First-principles data

## Co3GaAl2 [P4/mmm]
DFT-HSE06 results
elastic tensor component C$_{33}$: 362.5 GPa
elastic tensor component C$_{44}$: 150.2 GPa
polycrystalline Poisson's ratio ν (Hill average): 0.228
isotropic aggregate V$_{P}$: 7.224 km/s
transverse wave speed c$_{T}$ in a polycrystalline solid: 4.290 km/s
Debye temperature Θ$_{D}$ from the average sound velocity: 632.2 K

## ZnCuNiTi [#216]
DFT-PBEsol results
elastic tensor component C$_{44}$: 97.42 GPa
isotropically averaged Drude plasma energy: 3.988 eV
bulk resistivity × MFP, directional mean: 9.960 10⁻¹⁶ Ω m²
polycrystalline Poisson's ratio ν (Hill average): 0.347
isotropic aggregate V$_{P}$: 5.520 km/s
transverse wave speed c$_{T}$ in a polycrystalline solid: 2.672 km/s

## ZnMg$_{3}$O$_{4}$ [#166]
DFT-r2SCAN results
mean atomic volume: 9.4 Å^3/atom

## Zr$_{2}$HfN [#71]
PET-MAD-S 1.6 (machine-learned potential) results
remark: without LO-TO splitting
maximum zone-center phonon frequency (no LO-TO splitting): 541 1/cm